First-principles data

Within r2SCAN, the MoZrO₅ (100) surface (C2/c, no. 15) is found to have a surface formation energy of 0.5 J m⁻².
Within r2SCAN, the AlCo₄Ge₃ (213̄1) surface (R3, no. 146) is found to have a surface formation energy of 1.6 J m⁻².
Within r2SCAN, the In₂La₂BaO₇ (100) surface (P4₂/mnm, no. 136) is found to have a surface formation energy of 1.2 J m⁻².
the Sn₂CuCoHf₂ (101) surface (I4̄2d, no. 122) (spin-unpolarized) was studied in r2SCAN, where its surface formation energy equals 2.0 J m⁻².
the Sn₂AuNi (112̄0) surface (P3̄m1, no. 164) (spin-unpolarized) was studied in r2SCAN, where its surface formation energy equals 1.0 J m⁻².
the Mg₁₁Ba (101) surface (I4₁/amd, no. 141) was studied in r2SCAN, where its surface formation energy equals 0.8 J m⁻².
Within r2SCAN, the (10-11) surface of Rh3BSb (P63/m) is found to have a surface formation energy of 1.6 J m⁻².
Within r2SCAN, the (001) surface of CdRh2O4 (Pnma) is found to have a surface formation energy of 1.3 J m⁻².
The (210) surface of GeV4Te8 (F-43m) was studied in r2SCAN (remark: perhaps lowered by a distortion), where its surface formation energy equals 0.3 J m⁻².
the ordered Sb₂Te₂.₅S₀.₅ (010) surface (Cm, no. 8) was studied in r2SCAN+rVV10, where its surface formation energy equals 0.5 J m⁻².
the Zn₂CdSe₃ (100) surface (Cmc2₁, no. 36) was studied in r2SCAN+rVV10, where its surface formation energy equals 0.5 J m⁻².
Within r2SCAN+rVV10, the RuSn₃Ag₈Te₄S₈ (010) surface (Fmm2, no. 42) is found to have a surface formation energy of 0.4 J m⁻².
Within r2SCAN, the Ag₁₃Mg₁₄ (111) surface (Pm3̄m, no. 221) is found to have a surface formation energy of 1.1 J m⁻².
the CuSr₂O₂Se (113) surface (P4/mmm, no. 123) was studied in r2SCAN, where its surface formation energy equals 0.8 J m⁻².
Within r2SCAN, the Nb₅Ta₂Ti₄ (031̄) surface (P1̄, no. 2) is found to have a surface formation energy of 2.1 J m⁻².
the CuBiAg₂Se₄ (111) surface (I4̄2m, no. 121) was studied in r2SCAN+rVV10, where its surface formation energy equals 0.4 J m⁻².
Within r2SCAN, the Ni₄Mg₈Ca (110) surface (I4/mmm, no. 139) (spin-unpolarized) is found to have a surface formation energy of 0.9 J m⁻².
the Nb₄Sr₅O₁₅ (0001) surface (P3̄m1, no. 164) was studied in r2SCAN+rVV10, where its surface formation energy equals 1.1 J m⁻².
The (10-17) surface of Th2C (R-3m) was studied in vdW-DF3-opt2, where its surface formation energy equals 1.2 J m⁻².
Within r2SCAN, the (10-10) surface of Zr5Sn3Si (P63/mcm) is found to have a surface formation energy of 1.5 J m⁻².
The (312) surface of V6CoPd (Pm-3) was studied in r2SCAN, where its surface formation energy equals 2.6 J m⁻².
The (100) surface of CaMgF4 (P21/c) was studied in r2SCAN, where its surface formation energy equals 0.6 J m⁻².
Within r2SCAN+rVV10, the CrB-type niobium monoboride (001) surface is found to have a surface formation energy of 3.6 J m⁻².
the TiNiTeO₆ (100) surface (P4₂nm, no. 102) was studied in r2SCAN, where its surface formation energy equals 1.2 J m⁻².
Within r2SCAN, the ordered Zr₀.₂₅Ti₀.₇₅ (101̄2) surface (P6₃/mmc, no. 194) is found to have a surface formation energy of 2.1 J m⁻².
Within r2SCAN+D4, the ordered GeSe₀.₇₅S₀.₂₅ (11̄2) surface (P1̄, no. 2) is found to have a surface formation energy of 0.3 J m⁻².
the SnZn₁₅Ge₁₆As₈P₂₄ (001) surface (P1, no. 1) was studied in r2SCAN, where its surface formation energy equals 0.8 J m⁻².
Within r2SCAN, the Cu₃PdLa₂ (100) surface (Pmma, no. 51) is found to have a surface formation energy of 1.2 J m⁻².
the BeAg₂SiO₄ (012) surface (Pca2₁, no. 29) was studied in r2SCAN, where its surface formation energy equals 0.7 J m⁻².
Within r2SCAN, the AlAu₃Cu₄ (113) surface (P4/mmm, no. 123) is found to have a surface formation energy of 1.2 J m⁻².
the inverse Heusler CoFe₂Si (210) surface (F4̄3m, no. 216) was studied in PBEsol, where its surface formation energy equals 2.9 J m⁻².
Within r2SCAN, the Sr₈Ba₇KO₁₆ (101̄) surface (C2/m, no. 12) is found to have a surface formation energy of 0.5 J m⁻².